DFT results

1. Ta (Im-3m), Sb substituting for Ta at the unstable stacking fault for 1/2[1-11] slip on (110): PBEsol on r2SCAN geometries (remark: not checked against measurements) segregation energy at the site closest to the fault plane (negative = bound) -0.182 eV
2. GaN (P63mc), Ge substituting for N at an extrinsic stacking fault (ESF) on (0001), charge state -1: DFT-r2SCAN (remark: not checked against measurements) dopant segregation energy at the site closest to the fault plane, taken from the side of the polar fault with the lower dopant energy, negative values meaning segregation is favored -0.018 eV, dopant segregation energy at the most favorable site near the fault, taken from the side of the polar fault with the lower dopant energy, negative values meaning segregation is favored -0.049 eV